{"compound": "fluorinated anatase TiO2(101), with 5.2 terminal F and 5.2 bridging F per nm²", "system": "C atom (bonded to 3 H and C; one of 2 alike) of intact adsorbed iPrOH, adsorbed at an areal density of 0.86/nm²", "method": "r²SCAN ΔSCF on r²SCAN+rVV10 geometries", "remark": "its lab check passed, but had no case like this", "EB(C 1s) (adsorbate-free surface E_vac = 0, calibrated to one experimental line) [eV]": 291.03}
{"compound": "wurtzite ZnO alloyed with Co at 4.17% of the cation sites", "system": "σ = 0, Zn46Co2O48 SQS (one configuration), lowest path found for P reversal of 48 f.u., no constraint on the path", "method": "r2SCAN", "remark": "not checked against measurements; a structure has almost no gap, so the k-mesh may be too coarse", "energy barrier for polarization reversal [meV per formula unit]": 61.2}